DFT (r2SCAN) gives LaMoAsO [P4/nmm] (remark: metallic, and in good metals electrons carry most of the heat) a K/G of 2.45, a compressional wave velocity of 4.80 km/s, a transverse sound velocity of 2.47 km/s, a Debye-averaged speed of sound of 2.77 km/s, a Debye temperature TD of 310 K and a κph,min of 0.77 W/(m K).

DFT (r2SCAN) predicts that Nb4FeP [P4/mcc] (remark: metallic, and in good metals electrons carry most of the heat) has a K/G of 2.08, a compressional wave velocity of 6.29 km/s, a transverse sound velocity of 3.40 km/s, a Debye-averaged speed of sound of 3.80 km/s, a Debye temperature TD of 451 K and a κph,min of 1.2 W/(m K).

DFT (r2SCAN) predicts that Y3Fe7B2 [R-3m] (remark: metallic, and in good metals electrons carry most of the heat) has a K/G of 1.56, a compressional wave velocity of 5.75 km/s, a transverse sound velocity of 3.38 km/s, a Debye-averaged speed of sound of 3.75 km/s, a Debye temperature TD of 461 K and a κph,min of 1.2 W/(m K).

DFT (r2SCAN) predicts that Pt2CuZn8 [Immm] (remark: metallic, and in good metals electrons carry most of the heat) has a K/G of 4.40, a compressional wave velocity of 3.89 km/s, a transverse sound velocity of 1.63 km/s, a Debye-averaged speed of sound of 1.84 km/s, a Debye temperature TD of 225 K and a κph,min of 0.67 W/(m K).

DFT (r2SCAN) predicts that TiNiIrAl [F-43m] has a K/G of 2.39, a compressional wave velocity of 5.73 km/s, a transverse sound velocity of 2.97 km/s, a Debye-averaged speed of sound of 3.32 km/s, a Debye temperature TD of 416 K and a κph,min of 1.1 W/(m K).

r²SCAN+U predicts that Na6Fe2(CO3)4(SO4) [Fddd] has a K/G of 2.02, a compressional wave velocity of 5.96 km/s, a transverse sound velocity of 3.26 km/s, a Debye-averaged speed of sound of 3.63 km/s, a Debye temperature TD of 478 K and a κph,min of 1.4 W/(m K).

r²SCAN+rVV10 predicts that 1T-PtSe2 [P-3m1] has a K/G of 1.50, a compressional wave velocity of 3.06 km/s, a transverse sound velocity of 1.82 km/s, a Debye-averaged speed of sound of 2.01 km/s, a Debye temperature TD of 216 K and a κph,min of 0.49 W/(m K).

DFT (r2SCAN) predicts that Li2CeP2 [P-3m1] has a K/G of 1.54, a compressional wave velocity of 5.46 km/s, a transverse sound velocity of 3.22 km/s, a Debye-averaged speed of sound of 3.57 km/s, a Debye temperature TD of 392 K and a κph,min of 0.90 W/(m K).

DFT (r2SCAN) gives CaCdSn [P-62m] (remark: metallic, and in good metals electrons carry most of the heat) a K/G of 1.52, a compressional wave velocity of 3.99 km/s, a transverse sound velocity of 2.36 km/s, a Debye-averaged speed of sound of 2.61 km/s, a Debye temperature TD of 261 K and a κph,min of 0.55 W/(m K).

DFT (r2SCAN) gives Fe2GeS4 [Pnma] a K/G of 2.23, a compressional wave velocity of 5.19 km/s, a transverse sound velocity of 2.75 km/s, a Debye-averaged speed of sound of 3.08 km/s, a Debye temperature TD of 345 K and a κph,min of 0.84 W/(m K).

DFT (r2SCAN) predicts that PrCd3P3 [P63/mmc] has a K/G of 1.92, a compressional wave velocity of 4.52 km/s, a transverse sound velocity of 2.51 km/s, a Debye-averaged speed of sound of 2.79 km/s, a Debye temperature TD of 288 K and a κph,min of 0.64 W/(m K).

DFT (r2SCAN) predicts that CuSc5Se4 [I4/m] (remark: metallic, and in good metals electrons carry most of the heat) has a K/G of 1.61, a compressional wave velocity of 5.47 km/s, a transverse sound velocity of 3.19 km/s, a Debye-averaged speed of sound of 3.54 km/s, a Debye temperature TD of 387 K and a κph,min of 0.89 W/(m K).

DFT (r2SCAN) predicts that Ca3TaNb3N8 [R-3m] (remark: metallic, and in good metals electrons carry most of the heat) has a K/G of 1.38, a compressional wave velocity of 7.76 km/s, a transverse sound velocity of 4.72 km/s, a Debye-averaged speed of sound of 5.21 km/s, a Debye temperature TD of 665 K and a κph,min of 1.8 W/(m K).

DFT (r2SCAN) predicts that Ni5GeP [P4/mmm] (remark: metallic, and in good metals electrons carry most of the heat) has a K/G of 2.65, a compressional wave velocity of 6.16 km/s, a transverse sound velocity of 3.09 km/s, a Debye-averaged speed of sound of 3.46 km/s, a Debye temperature TD of 460 K and a κph,min of 1.4 W/(m K).

DFT (r2SCAN) gives Sc4CSb2 [I4/mmm] (remark: metallic, and in good metals electrons carry most of the heat) a K/G of 1.77, a compressional wave velocity of 5.45 km/s, a transverse sound velocity of 3.10 km/s, a Debye-averaged speed of sound of 3.44 km/s, a Debye temperature TD of 372 K and a κph,min of 0.85 W/(m K).

DFT (r2SCAN) predicts that GaHf4S8 [R-3m] (remark: metallic, and in good metals electrons carry most of the heat) has a K/G of 1.14, a compressional wave velocity of 3.25 km/s, a transverse sound velocity of 2.07 km/s, a Debye-averaged speed of sound of 2.27 km/s, a Debye temperature TD of 233 K and a κph,min of 0.49 W/(m K).

DFT (r2SCAN) predicts that Y3Ag2Al [P4/mmm] (remark: metallic, and in good metals electrons carry most of the heat) has a K/G of 2.08, a compressional wave velocity of 4.40 km/s, a transverse sound velocity of 2.38 km/s, a Debye-averaged speed of sound of 2.66 km/s, a Debye temperature TD of 276 K and a κph,min of 0.62 W/(m K).

r²SCAN+U predicts that Ba3CoRu2O9 [P-3m1] has a K/G of 1.93, a compressional wave velocity of 6.03 km/s, a transverse sound velocity of 3.34 km/s, a Debye-averaged speed of sound of 3.72 km/s, a Debye temperature TD of 470 K and a κph,min of 1.3 W/(m K).

DFT (r2SCAN) predicts that PdPt2Sn6 [P-3m1] (remark: metallic, and in good metals electrons carry most of the heat) has a K/G of 3.59, a compressional wave velocity of 3.75 km/s, a transverse sound velocity of 1.69 km/s, a Debye-averaged speed of sound of 1.91 km/s, a Debye temperature TD of 200 K and a κph,min of 0.50 W/(m K).

DFT (r2SCAN) predicts that Zr3Co2NiAl3 [P-62m] (remark: metallic, and in good metals electrons carry most of the heat) has a K/G of 1.96, a compressional wave velocity of 6.21 km/s, a transverse sound velocity of 3.42 km/s, a Debye-averaged speed of sound of 3.81 km/s, a Debye temperature TD of 453 K and a κph,min of 1.2 W/(m K).

DFT (r2SCAN) predicts that Nb4Fe4Si7 [I4/mmm] (remark: metallic, and in good metals electrons carry most of the heat) has a K/G of 1.51, a compressional wave velocity of 7.41 km/s, a transverse sound velocity of 4.40 km/s, a Debye-averaged speed of sound of 4.87 km/s, a Debye temperature TD of 613 K and a κph,min of 1.6 W/(m K).

When As2S3 (amorphous) is measured, the longitudinal speed of sound is 2.6 km/s (298 K), the transverse speed of sound is 1.49 km/s (290 K) and the Debye temperature is 171 K (from elastic constants, sound velocities). r²SCAN+rVV10 predicts that As2S3 [Pnma] has a K/G of 2.03, a compressional wave velocity of 3.47 km/s, a transverse sound velocity of 1.89 km/s, a Debye-averaged speed of sound of 2.11 km/s, a Debye temperature TD of 224 K and a κph,min of 0.51 W/(m K).

r²SCAN+rVV10 predicts that CaAl2(CO3)2(OH)4·4H2O [P-1] has a K/G of 2.28, a compressional wave velocity of 6.20 km/s, a transverse sound velocity of 3.26 km/s, a Debye-averaged speed of sound of 3.65 km/s, a Debye temperature TD of 538 K and a κph,min of 1.7 W/(m K).

DFT (r2SCAN) gives Zr3SiN [Cmcm] (remark: metallic, and in good metals electrons carry most of the heat) a K/G of 1.64, a compressional wave velocity of 6.98 km/s, a transverse sound velocity of 4.05 km/s, a Debye-averaged speed of sound of 4.49 km/s, a Debye temperature TD of 524 K and a κph,min of 1.3 W/(m K).

DFT (r2SCAN) predicts that Ni5Pt [P4/mmm] (remark: metallic, and in good metals electrons carry most of the heat) has a K/G of 2.29, a compressional wave velocity of 5.46 km/s, a transverse sound velocity of 2.87 km/s, a Debye-averaged speed of sound of 3.21 km/s, a Debye temperature TD of 423 K and a κph,min of 1.2 W/(m K).

r²SCAN+U predicts that MnVO(PO4) [P-1] has a K/G of 1.67, a compressional wave velocity of 6.43 km/s, a transverse sound velocity of 3.71 km/s, a Debye-averaged speed of sound of 4.12 km/s, a Debye temperature TD of 543 K and a κph,min of 1.5 W/(m K).

r²SCAN+rVV10 gives C12H12Ag2N8Zn [P-421c] a K/G of 2.11, a compressional wave velocity of 3.90 km/s, a transverse sound velocity of 2.11 km/s, a Debye-averaged speed of sound of 2.35 km/s, a Debye temperature TD of 316 K and a κph,min of 0.92 W/(m K).

r²SCAN+U gives NiIr2F9 [P321] a K/G of 1.48, a compressional wave velocity of 3.44 km/s, a transverse sound velocity of 2.05 km/s, a Debye-averaged speed of sound of 2.27 km/s, a Debye temperature TD of 289 K and a κph,min of 0.77 W/(m K).

DFT (r2SCAN) gives YMg6Zn6 [Immm] (remark: metallic, and in good metals electrons carry most of the heat) a K/G of 1.31, a compressional wave velocity of 5.32 km/s, a transverse sound velocity of 3.27 km/s, a Debye-averaged speed of sound of 3.61 km/s, a Debye temperature TD of 408 K and a κph,min of 0.95 W/(m K).

DFT (r2SCAN) gives V4Ir2CN [P-3m1] (remark: metallic, and in good metals electrons carry most of the heat) a K/G of 1.81, a compressional wave velocity of 6.78 km/s, a transverse sound velocity of 3.82 km/s, a Debye-averaged speed of sound of 4.25 km/s, a Debye temperature TD of 565 K and a κph,min of 1.6 W/(m K).

r²SCAN+rVV10 gives Ta2NbSe2S4 [Cm] a K/G of 1.68, a compressional wave velocity of 3.65 km/s, a transverse sound velocity of 2.10 km/s, a Debye-averaged speed of sound of 2.34 km/s, a Debye temperature TD of 253 K and a κph,min of 0.58 W/(m K).

DFT (r2SCAN) predicts that MnZn3 [P63/mmc] (remark: metallic, and in good metals electrons carry most of the heat) has a K/G of 2.04, a compressional wave velocity of 4.56 km/s, a transverse sound velocity of 2.48 km/s, a Debye-averaged speed of sound of 2.77 km/s, a Debye temperature TD of 343 K and a κph,min of 0.91 W/(m K).